First-principles data

Ge2 S1 Se1 (P21/m) was studied in LDA, where its harmonic average of the effective mass of holes over crystal directions equals 0.438 m₀.